First-principles data

- hydroxylated monoclinic HfO2(-111), with 2.3 terminal OH and 2.3 bridging OH per nm², surface Hf atom (bonded to 7 O; 1.8 Å below the adsorbate-free surface's top heavy atom) beside intact adsorbed Hf(OMe)4, coverage 0.76 per nm²: PBEsol ΔSCF on r2SCAN+rVV10 geometries (remark: its lab check passed, but had no case like this; a bond of the surface opens; less sure for a transition metal in a compound) Hf 4f7/2 BE shift from the substrate signal 0.01 eV
- Si(100)-(2×1), with one OH and one H on each dimer, and every OH on the same side of the row, Hf atom (in C12H33HfN4; bonded to 4 N, and to O of the surface) of reacted Hf(NEtMe)4 (turned into C12H33HfN4 (with H from the slab, on O)), coverage 0.42 per nm²: PBEsol ΔSCF on r2SCAN+rVV10 geometries (remark: not checked against measurements; other products may be lower; less sure, as electrons probably drifted into a level that the hole pulls down; less sure for a transition metal in a compound) Hf 4f7/2 core-level shift with respect to Hf bound to 4 N in gas-phase TEMAH -0.14 eV
- hydroxylated α-quartz SiO2(0001) (9.7 geminal OH/nm²), Hf atom (in C11H25HfN3; bonded to 3 N and 5 C, and to O of the surface) of reacted HfCp(NMe2)3 (turned into C11H25HfN3 (with H2 from the slab, on O)), surface coverage 0.70 nm⁻²: PBEsol ΔSCF on r2SCAN+rVV10 geometries (remark: not checked against measurements; other products may be lower; less sure for a transition metal in a compound) core-level shift (CLS) of Hf 4f7/2 referenced to Hf with 3 N and 5 C bonded neighbors in the isolated HfCp(NMe2)3 molecule 1.73 eV
- gaseous hafnium tetrabromide (HfBr4), Hf atom (bonded to 4 Br), gas phase, single molecule: r2SCAN ΔSCF on r2SCAN+rVV10 geometries (remark: its lab check passed, but lacked some of these elements; less sure for a transition metal in a compound) Hf 4f7/2 chemical shift referenced to the hafnium atom bonded to 4 Cl in the free HfCl4 molecule -0.39 eV, Hf 4f7/2 initial-state shift vs. Hf bound to 4 Cl in HfCl4(g) 0.02 eV, final-state effect on the Hf 4f7/2 core-electron binding energy shift from Hf bonded to 4 Cl in gaseous HfCl4 -0.41 eV